Computed values

Within DFT-HSE06, D019 Fe₃Sn (#194) ((0001) in-plane biaxial strain of +2.4%) is found to have a calculated Eg of 0.0 eV.

When CuGaS1.5Se0.5 (alloy, I-42d) is measured, the optical gap is 2.14 eV (absorption). rhombohedral ordered CuGaS₁.₅Se₀.₅ (#160) was studied in r2SCAN+D3(BJ), where its calculated Eg equals 0.0 eV.

Within DFT-HSE06, IrIn6 (P4/mmm) (-2% biaxial strain in the (001) plane) is found to have a calculated Eg of 0.0 eV.

cubic VW₃ (#225) was studied in HSEsol+SOC, where its calculated Eg equals 0.0 eV.